{"formula": "Mo substituting for Ti at the (131) twin boundary in C54 TiSi2", "case": "1.37 solute atoms per nm², with a the shortest axis and c the longest", "xc": "RPBE", "remark": "not checked against measurements; the solute's site lies off the boundary plane", "E_seg at the most stable site vs. the same site type in bulk TiSi2 (negative if bound) [eV]": 0.07}